| compound | case | theory | remark | result |
|---|---|---|---|---|
| α-cristobalite SiO2(101) with 4.9 single silanols per nm² | etch step (*NH)(*O)2SiF + HF(g) + H2O(g) → (*NH)(*O)SiF2 + *OH + H2O(g) (HF breaking the Si-O back bond, with H2O as the proton's relay; NH in place of one of the site's O neighbours), 1.63 nm² cell | r²SCAN+rVV10 | - | length of the newly formed Si–F bond in the product 1.58 Å; length of the newly formed O–H bond in the product 0.96 Å |
| dimerized Si(100)-(2×1) with one terminal Si-H bond per dimer atom | etch step (*Si)2(*SiH)SiF + HF(g) → (*Si)(*SiH)SiF2 + *SiH (HF breaking the Si-Si back bond; doped with As; As in place of a subsurface Si, two bonds from the site), 1.18 nm² supercell | r²SCAN+rVV10 | a state is metallic, and so sensitive to the k-mesh; for very heavy doping, and the dopant's effect is uncertain by about 0.1 eV | length of the newly formed Si–F bond in the product 1.60 Å; length of the newly formed Si–H bond in the product 1.49 Å |
| amorphous Si3N4 with 4.3 NH2 and 4.3 NH per nm² | etch step (*N)3Si(NH2) + HF(g) + HF(g) → (*N)3SiF + HF(g) + NH3(g) (HF replacing NH2, with a second HF as the proton's relay), Si site with initial Si–N bond lengths of 1.73, 1.73, 1.79 and 1.79 Å, cell area 1.16 nm² | r²SCAN+rVV10 | its edge-sharing tetrahedra may be unusually reactive; one patch of a glass that a learned potential made; one site of one small amorphous model; the surface is metastable, as it has a lower form | length of the newly formed Si-F bond in the product 1.59 Å |